DFT results

According to r2SCAN+rVV10, antipolar orthorhombic (Pbca) Hf0.5Zr0.5O2 (clamped to the polar phase's (011) plane at +2% biaxial strain, in its own lowest orientation, one quasi-random Hf16Zr16O64 cell) (remark: not checked against measurements) has a shortest cell edge in the pseudocubic setting of 5.016 Å, a median of the three pseudocubic lattice parameters of 5.085 Å and a longest pseudocubic lattice constant of 5.355 Å. According to r²SCAN, Zr at the Σ13 (431)[-111] symmetric tilt grain boundary in bcc Mo (most stable site, one solute atom per 1.01 nm²) has a distance from the Zr solute to the nearest Mo atom of 2.78 Å, a Bader charge of solute Zr of 1.32 e and a zirconium solute atomic volume from Voronoi analysis of 18.9 Å3. According to PBE0-D3(BJ)/SMD//B3LYP-D4 with 12 explicit outer waters, the aqueous equilibrium [Cr(C2H5O7P2)(H2O)4] ⇌ [Cr(C2H4O7P2)(H2O)4]⁻ + H⁺ (ligand, in any protonation state: 1-hydroxyethane-1,1-diphosphonate) (remark: the same calculation in ωB97M-V/SMD missed its lab check; the method's mean absolute error on like measurements is 2.2 log units) has an acid dissociation constant (pKa) at 25 °C of -1.2. According to LAK ΔSCF on r2SCAN geometries, an O atom (neighbours Zn at 1.99 Å (which has 4 O), Zn at 2.00 Å (4 O), In at 2.33 Å (6 O), In at 2.42 Å (6 O), In at 2.58 Å (6 O); 2.69 Å from the defect) at an O vacancy holding one H (charge -1; as H on metal; the missing O was bonded to 1 In and 3 Zn; nearest metals Zn at 2.0 Å, Zn at 2.2 Å, In at 2.2 Å, Zn at 2.4 Å and Zn at 3.2 Å) in amorphous In-Ga-Zn oxide (In:Ga:Zn = 2:1:3) (remark: not checked against measurements; a learned potential made the glass; it may ionize in a larger cell; metals trap two of the electrons, and in HSE06 such forms are almost never as stable as charge +1; without the cell's charged background, about 0.2 eV higher per unit of positive charge) has a core-electron binding energy shift ΔCEBE of O 1s from the O mean in the defect-free film of -0.35 eV. According to HSE06-D3(BJ)//r2SCAN+rVV10 with a ωB97M-V cluster correction, the etch step (*O)3SiF + HCl(g) + NH3(g) → (*O)2SiClF + *OH + NH3(g) (HCl breaking the Si-O back bond, with NH3 as the proton's relay) on α-cristobalite SiO2(101) with 4.9 single silanols per nm² (1.63 nm² cell) (remark: r2SCAN+rVV10 missed its lab check on barriers; a better way to the gas may need less; a higher saddle may lie on the way; a proton is already shared or passed in the adsorbed state; the saddle covers only a later part of the step) has an overall barrier height (greatest energy of any state above any preceding one, desorption steps included) of 2.65 eV. At the HSE06 on r2SCAN geometries level, N on O's site at the threading edge (a-type) dislocation in ZnO in P63mc (Burgers vector 1/3⟨11-20⟩, line along [0001], glide plane (1-100), core structure: 8 ring, one defect per 10.4 Å of line) (remark: not checked against measurements) shows a most stable charge state at the dislocation core with the Fermi level at mid-gap of -1 e, a most stable charge state in the bulk with the Fermi level at mid-gap of 0.00 e, an ε(+1/-1) − E_VBM,bulk at the core of 1.25 eV, a charge transition level ε(+1/0) in the bulk, relative to the VBM of 0.01 eV and a charge transition level ε(0/-1) in the bulk, relative to the VBM of 1.38 eV. According to RPBE//rev-vdW-DF2, Ir(100) with adsorbed CH3 (remark: the same calculation in rev-vdW-DF2 missed its lab check on binding energies) has a free energy of adsorption with harmonic vibrational contributions at 200 °C and 10 Pa of -0.50 eV, a free energy of adsorption with harmonic vibrational contributions at 300 °C and 10 Pa of -0.26 eV and a free energy of adsorption with harmonic vibrational contributions at 400 °C and 10 Pa of -0.01 eV. According to PBEsol on rescaled r2SCAN geometries, an added bromine atom in amorphous TiSi (mean over cells, without zero-point energy) (remark: not checked against measurements; a site's energy may be too low, if the glass itself settled; a most stable site has a host atom moved to another place, and a lower one may have been missed; a saddle's energy may be too low, if the glass itself settled; an unconverged hop may be higher; the chain of hops may not join up in DFT; for H in metallic glasses such barriers are mostly above the measured ones; a learned potential made the glass) has a diffusion barrier of 3.01 eV. At the HSE06 + one-dimensional multiphonon theory level, a Zr interstitial in monoclinic ZrO2 (net spin 0 μB at charge +2 and 1 μB at charge +1) (remark: a lower electronic state was found; near or past the s-wave limit, so it only shows fast capture; such values missed their lab check badly, and real capture can be far faster) shows an electron capture cross-section σ_n at 300 K via direct multiphonon emission, defect charge q = +2 before capture of 5.9e-14 cm², an electron capture cross-section σ_n at 150 K via direct multiphonon emission, defect charge q = +2 before capture of 7.4e-14 cm², an electron capture cross-section σ_n at 450 K via direct multiphonon emission, defect charge q = +2 before capture of 6.2e-14 cm², an electron trapping coefficient at 300 K via direct multiphonon emission, trap charge state +2 prior to capture of 3.9e-07 cm³/s and an activation energy of the electron capture cross-section near 300 K, charge state +2 of 0.00 eV. At the r2SCAN+rVV10 level, the reaction Si-H + HCl → Si-Cl + H2 of one molecule with one Si-H bond in a-SiCN:H with 21 at.% H (modeled as Si46N32C26H28) (at one 1.5 Å bond picked as typical, with the attacked Si bonded to H at 1.50, C at 1.82, C at 1.84 and C at 1.88 Å, and the leaving H to 1 Si) (remark: the glass is a bond-switching model; other bonds change too; this glass's gap and easiest reactions may be those of defects) shows a ZPE(pre-reaction complex) − ZPE(free molecule) − ZPE(empty glass) of 0.08 eV and a zero-point energy correction to the transition-state energy relative to the free gas and the empty glass of 0.01 eV. According to HSE06 on r2SCAN geometries, an O atom (bonded to 3 In at 2.02 to 2.11 Å) in non-crystalline In–Ga–Zn oxide with [In]:[Ga]:[Zn] = 10:1:1 (defect-free, quenched sample 5) (remark: such values missed their lab check; a learned potential made the glass) has a ¹⁷O NMR quadrupolar coupling parameter C_Q of 5.31 MHz. According to r2SCAN+rVV10, I on Se's site in 2H-MoSe2 in P63/mmc has a shortest I–Mo separation, defect charge 0 of 2.75 Å, a magnitude of the I displacement from its lattice site for defect charge 0 of 0.28 Å, a shortest I–Mo separation, defect charge -1 of 2.82 Å and a magnitude of the I displacement from its lattice site for defect charge -1 of 0.31 Å. At the r²SCAN level, an In atom (bonded to 5 O; to 6 O without the defect; 3.23 Å from the defect) at an O vacancy holding two H (charge 0; as two H on metals; the missing O was bonded to 2 Ga; nearest metals Ga at 1.7 Å, Ga at 1.9 Å, Ga at 2.6 Å, In at 3.4 Å and In at 3.5 Å) in In-Ga-O in the amorphous phase (In:Ga at. ratio 1:2) (remark: such values missed their lab check, which had only other elements; a learned potential made the glass; includes a lasting rearrangement of the glass) shows an indium-115 quadrupolar coupling C_Q of 279 MHz and an EFG tensor asymmetry of 0.30. At the r²SCAN level, O trapped at a vacancy of Si in MoSi2 in I4/mmm (O next to 2 Si and 1 Mo) (remark: not checked against measurements) shows a binding energy of interstitial oxygen to the vacancy excluding ZPE (positive for attraction) of 2.09 eV and an interstitial O–vacancy binding energy including zero-point energy (positive = attractive) of 2.11 eV. At the r2SCAN on r2SCAN+rVV10 geometries level, an unsupported (001) slab of rutile GeO2 (space group P42/mnm) containing 10 cation layers (2×2 cell, with 4 H2O taken up on each face per 78 Å² cell) (remark: not checked against measurements; sensitive to the arrangement of H) shows a magnitude of the vacuum-level offset between the two faces of 0.00 eV. At the r2SCAN+rVV10 level, a shorted capacitor of polar (Pca21) Hf0.5Zr0.5O2 (001) between Si-ended CoSi2(001) electrodes (8 cation planes thick, ordered alloy, fluorite-type CoSi2 strained to fit the film, abrupt single-domain model, polarization counted from cubic fluorite, with 1/2 O removed and 1/2 F added for each outermost cation at its top interface, polarized toward the top interface) (remark: not checked against measurements; the electrode is strained by up to 5.1%) shows a polarisation along the film normal at mid-thickness as a proportion of its bulk value of 105 %.